First-principles data

Sr2SiS8O28 in P2_1/c by DFT (r2SCAN) → mean atoms-in-molecules (AIM) charge on Sr 1.77 e, mean atoms-in-molecules (AIM) charge on Si 3.37 e, mean atoms-in-molecules (AIM) charge on S 4.01 e, mean atoms-in-molecules (AIM) charge on O -1.39 e
Na2Mn2VSe6 in C2/m by DFT (r2SCAN) → DOS at E_F 0.16 per eV per atom
Cr2MnIrN in Pmm2 by DFT (r2SCAN) → volume dependence of the magnetic moment, ∂ln m/∂ln V 1.24, bulk modulus B 172 GPa
Ta4SiC2 in Cmcm by DFT (r2SCAN) → intensity reflection coefficient at 450 nm 51 %, intensity reflection coefficient at 550 nm 56 %, intensity reflection coefficient at 633 nm 56 %, intensity reflection coefficient at 650 nm 56 %
Sc2WRh9 in P4/mmm by DFT (r2SCAN) → C_abs/V of a small sphere in water (400–700 nm) 9.9 μm²/μm³, C_abs/V of a small sphere in water (700–1350 nm) 2.9 μm²/μm³
Sc5TiCu4 in P4/mmm by DFT (r2SCAN) → calculated E_g 0.00 eV
Y4AuS2 in Cmcm by DFT (r2SCAN) → hyperbolic bandwidth 0.00 eV, mean imaginary part of the interband dielectric function from 800 to 2500 nm 26
La2Pd3AuGe4 in P-4m2 by DFT (r2SCAN) → unscreened plasma frequency 4.74 eV, v_F,rms 6.30 ×10⁵ m/s, ρλ 14.2 ×10⁻¹⁶ Ω m², ħω_p,min 3.74 eV, ħω_p (max) 5.17 eV, resistivity × MFP along the best axis 12.1 ×10⁻¹⁶ Ω m²